{"formula": "ordered Hf0.5Zr1.5N", "sg": "Cmmm", "case": "Sn dopant on a Hf site (Sn_Hf), 1 in 4", "xc": "r²SCAN+SOC", "electronic density of states near the Fermi level (within about 0.4 eV) [states/eV per atom]": 0.445}
{"formula": "NTi2Zn MAX phase", "case": "Hg dopant on a Zn site (Hg_Zn), 12.5% Hg", "xc": "r²SCAN", "cell parameter a [angstrom]": 3.012, "unit-cell edge length c [angstrom]": 13.39, "doped-site bond distance d_avg, averaged over the 12 nearest neighbours [angstrom]": 2.937, "relative change in volume per atom [%]": 1.062}
{"formula": "Al3GaIn2Se6", "sg": "Cm", "xc": "PET-OMAD-S+D3(BJ) (machine-learned potential)", "average volume per atom [Å³/atom]": 24.4}
{"formula": "La2O5Pd2", "sg": "P4_2/m", "xc": "HSE", "theoretical bandgap [eV]": 2.90}
{"formula": "ordered In0.4Al0.6Sb", "sg": "Cm", "case": "Ga dopant on an In site (Ga_In), 1 in 6", "xc": "PET-OMat-S (machine-learned potential)", "energy of substitution [eV]": -0.07}
{"formula": "Li2Se4SnSr", "sg": "I-42m", "case": "Na dopant on a Li site (Na_Li), 1 in 8", "xc": "r²SCAN", "cell parameter a [angstrom]": 7.103, "unit-cell edge length c [angstrom]": 8.254, "doped-site bond distance d_avg, averaged over the 4 nearest neighbours [angstrom]": 2.772, "relative change in volume per atom [%]": 1.246}
{"formula": "Cr2Si3Ti3", "sg": "P6_3/mcm", "case": "neutral Si monovacancy (V_Si), 32-atom cell", "xc": "GGA-PBEsol", "remark": "doubtful: the average over energy may be far from the value at the Fermi level itself, and can even change the other way", "electronic density of states near the Fermi level (within about 0.4 eV) [states/eV per atom]": 0.758}
{"formula": "Ba2Ca4Sr3", "sg": "C2/m", "case": "neutral interstitial Ba (Ba_i), 36-atom cell", "xc": "r²SCAN", "max. displacement of host atoms [angstrom]": 3.714}